First-principles data

- orthorhombic Si$_2$(CN$_2$)N$_2$ in Aea2: HSE06 calculated band gap 5.8 eV
- cubic Cd$_3$BeTe$_4$ in P$\bar{4}$3m: HSE06 calculated band gap 2.1 eV
- NaSr4SiS4 in I-4: HSE06 calculated band gap 2.4 eV
- monoclinic Al$_3$Te$_2$S in Cm: HSEsol calculated band gap 1.9 eV
- orthorhombic scandium sesquiselenide in Fddd: an optimally tuned hybrid with spin-orbit coupling calculated band gap 1.7 eV [expt.: band gap = 2.13 eV]
- rhombohedral arsenic(III) telluride: HSE06 calculated band gap 0.5 eV [expt.: As2Te3 (monoclinic, C2/m): band gap = 1.0 eV (0 K)]
- hexagonal hafnium(III) bromide in P6$_3$/mcm: r2SCAN+rVV10 calculated band gap 0.0 eV
- rhombohedral caesium nitrate in R3m: HSEsol calculated band gap 5.4 eV
- hexagonal CsCo$_3$S$_4$ in P6/mmm: r²SCAN calculated band gap 0.4 eV
- trigonal GeSi$_{15}$C$_{16}$ in P3m1: HSE06 calculated band gap 3.1 eV
- Li2HgZn2SnS6 in P-4: r²SCAN calculated band gap 2.0 eV
- tetragonal Mg$_2$Ir$_5$BeB$_2$ in P4/mbm: r²SCAN calculated band gap 0.0 eV
- monoclinic Pt$_8$PTe$_7$ in Cm: r²SCAN calculated band gap 0.0 eV
- tetragonal La$_3$Co$_4$Si$_2$B$_2$I in I$\bar{4}$m2: r²SCAN calculated band gap 0.0 eV
- monoclinic Ga$_8$O$_{11}$F$_2$ in C2/m: HSE06 calculated band gap 2.1 eV
- triclinic Be$_2$Sn$_3$Se$_3$S$_3$Cl$_4$ in P$\bar{1}$: HSE06 calculated band gap 1.7 eV